formula	space group	system	functional	density of states within about 0.2 eV of the Fermi energy [states/eV per atom]
Mg4In4Sn(001)	I4/mmm, tetragonal	8.8 Å film	HSE	0.369